{"compound": "AgGeSbSe3", "space_group": "Cc, #9", "method": "r2SCAN", "magnetic moment per atom [Bohr magnetons per atom]": 0.00}
{"compound": "ScBr3", "space_group": "R-3c, #167", "method": "r2SCAN", "magnetic moment per atom [Bohr magnetons per atom]": 0.00}